DFT results

α-Al$_2$O$_3$, interstitial Cu diffusion, path: the lowest for long-range travel within one plane, charge +1 by DFT-PBEsol (remark: not checked against measurements) -> migration barrier E$_m$ 1.75 eV, pressure derivative of the migration barrier, dE_m/dP 3.9 Å³, dE_m/dε for in-plane biaxial strain, (001) plane (ε > 0 in tension) -107 meV/%, (∂E$_m$/∂ε)_min over orientations, uniaxial stress along [100], tension positive -75 meV/%, largest (most positive) strain coefficient of the migration energy among orientations, under uniaxial tension along [100] 12 meV/%